r2SCAN+rVV10 predicts that the (1 0 0) facet of Ag2SiTe3 [P21/c] (terminated by AgTe over Ag) has an outer atoms move out from slab middle (Te) of -0.13 Å and an outer atoms move out from slab middle (Ag) of -1.16 Å.

r²SCAN predicts that the (1 0 0) facet of TiNiP [Pnma] (terminated by Ti over Ni) has an outer atoms move out from slab middle (Ti) of -0.31 Å.

r²SCAN predicts that the (111) surface of CrMoO4 [Cmm2] (ending in half a plane of Cr over O and MoO) has an outer atoms move out from slab middle (Cr) of -0.81 Å.

r2SCAN+rVV10 gives the (120) surface of C14H16N2O8Zn [P-1] (ending in HO over H) an outer atoms move out from slab middle (H) of 0.14 Å and an outer atoms move out from slab middle (O) of -0.23 Å.

r²SCAN gives the (0 0 1) facet of B19 TiPd [Pmma] (terminated by Pd over Ti) an outer atoms move out from slab middle (Pd) of -0.10 Å.

r²SCAN predicts that the (1 1 0) facet of MgCu2-type EuAl2 (terminated by half a plane of Al over EuAl) has an outer atoms move out from slab middle (Al) of -0.23 Å.

r²SCAN gives the (11-20) surface of YSc2Mg6 [P6/mmm] (ending in 3 Mg over YSc2) an outer atoms move out from slab middle (Mg) of 0.01 Å.

r2SCAN+rVV10 predicts that the (2 0 -1) facet of CrTi2S6 [C2/m] (terminated by 3 S over CrTi2) has an outer atoms move out from slab middle (S) of 0.04 Å.

r²SCAN gives the (1 0 0) facet of Sc2PdAg [P4/mmm] (terminated by half a plane of Sc over PdAg) an outer atoms move out from slab middle (Sc) of -0.24 Å.

r²SCAN predicts that the (101) surface of EuSi2 [I41/amd] (ending in Eu over Si) has an outer atoms move out from slab middle (Eu) of -0.18 Å.

r²SCAN predicts that the (1 1 0) facet of full-Heusler Ni2TiSn (terminated by Ni2TiSn over Ni2TiSn) has an outer atoms move out from slab middle (Ni) of -0.17 Å, an outer atoms move out from slab middle (Ti) of -0.04 Å and an outer atoms move out from slab middle (Sn) of 0.23 Å.

r²SCAN gives the (1 0 1) facet of Sc4CON2 [I4/mmm] (terminated by half a plane of ScO over ScN) an outer atoms move out from slab middle (Sc) of -0.12 Å and an outer atoms move out from slab middle (O) of -0.06 Å.

r²SCAN predicts that the (20-1) surface of Dy4B4O11F2 [C2/c] (ending in BO (out of BOF) over F (out of BOF), O, O, O, B, DyO, Dy2O, DyO, B, O, O, O, BOF, BOF and O) has an outer atoms move out from slab middle (B) of -0.41 Å and an outer atoms move out from slab middle (O) of -0.16 Å.

r²SCAN predicts that the (010) surface of HfZr2IrAu2Al3 [Amm2] (ending in Zr over Au) has an outer atoms move out from slab middle (Zr) of -0.21 Å.

r²SCAN predicts that the (1 1 0) facet of BiMg2VO6 [Cmcm] (terminated by MgO over 2 O) has an outer atoms move out from slab middle (Mg) of -0.21 Å and an outer atoms move out from slab middle (O) of 0.05 Å.

r²SCAN predicts that the (1 1 0) facet of Nb3B2 [P4/mbm] (terminated by half a plane of Nb over Nb) has an outer atoms move out from slab middle (Nb) of -0.10 Å.